Within HSE06 (partly with r²SCAN force constants) + T-matrix and Boltzmann transport, Ru on Ga's site in zinc-blende GaAs (F-43m) (charge +1, no free-carrier scattering, 1e20 defects/cm³) (remark: the same calculation in r2SCAN missed its lab check on dopants that give free carriers; from a small supercell, whose images affect the defect strongly) is found to have a mean phonon-defect scattering rate at 0.5 THz (mass perturbation only) of 0.0022 ns⁻¹, a mean phonon-defect scattering rate at 1 THz (mass perturbation only) of 0.046 ns⁻¹, a mean phonon-defect scattering rate at 1.5 THz (mass perturbation only) of 0.42 ns⁻¹, a mean phonon-defect scattering rate at 2 THz (mass perturbation only) of 4.4 ns⁻¹, a mean phonon-defect scattering rate at 3 THz (mass perturbation only) of 5.6 ns⁻¹ and a mean phonon-defect scattering rate at 4 THz (mass perturbation only) of 0.99 ns⁻¹.
Within PBEsol on rescaled r²SCAN geometries, a substrate-free layer, 0.46 nm thick, parallel to the (111) plane of molybdenum (Im-3m, cubic) (d = 5 ML, current parallel to [10-1], T = 300 K) (remark: not checked against measurements; very sensitive to the Fermi level) is found to have a ballistic conductance per unit width at E − E_F = -0.2 eV of 4.28 G₀/nm, a ballistic conductance per unit width at E − E_F = -0.1 eV of 4.99 G₀/nm, a ballistic conductance per unit width at E − E_F = +0.1 eV of 0.983 G₀/nm and a ballistic conductance per unit width at E − E_F = +0.2 eV of 1.25 G₀/nm.
An O atom (neighbours Ga at 1.87 Å (which has 4 O), Zn at 2.10 Å (4 O), In at 2.26 Å (5 O), In at 2.30 Å (4 O); 2.08 Å from the defect) at an O vacancy (charge +1; the missing O was bonded to 2 In and 1 Ga; nearest metals In at 1.7 Å, In at 2.1 Å, Ga at 2.1 Å, Ga at 3.2 Å and Zn at 3.4 Å) in a-InGaZnO (In:Ga:Zn = 2:1:2) was studied in HSE06 on r²SCAN geometries (remark: a learned potential made the glass; it may ionize in a larger cell; this form is never the stable one in HSE06), where its s contribution to the local spin moment in the PAW sphere equals 0.008 electrons and its α minus β p-electron population in the atom's PAW sphere equals 0.054 electrons.
A complex of silicon incorporated on the hafnium sublattice and an oxygen vacancy in HZO (Pc, monoclinic) (polar orthorhombic phase, Hf and Zr in alternate (001) planes, charge -2, on the O site with 2 Hf at 2.04 to 2.13 Å and 1 Zr at 2.17 Å, atom: O with 1 Si at 1.74 Å, 1 Hf at 2.08 Å and 1 Zr at 2.37 Å, 1.7 Å from the defect) was studied in HSE06 ΔSCF on r²SCAN geometries (remark: such values missed their lab check), where its O 1s binding energy shift with respect to the corresponding site in the pristine bulk equals 0.28 eV and its O 1s BE shift referenced to the mean over O sites in the pristine host equals 0.04 eV.